First-principles data

Within r²SCAN+rVV10, monoclinic MgIn2SnN4 (Pc) is found to have a ρ of 6.09 g/cc, a decomposition energy ΔEd (compound minus competing phases) of 1 meV atom⁻¹ and a cohesive energy Ec of 4.06 eV per atom.
orthorhombic Ta3Co10Ni2Ge (Fmmm) was studied in r2SCAN, where its shear modulus μ equals 82 GPa and its Young's modulus (Y) equals 220 GPa.
rhombohedral perovskite BiAlO3 was studied in PBEsol, where its E_f equals -2.16 eV per atom.
A neutral N vacancy in AlTaN2 (P63/mmc) was studied in r2SCAN, where its total magnetic moment change ΔM upon vacancy formation equals 1 Bohr magnetons.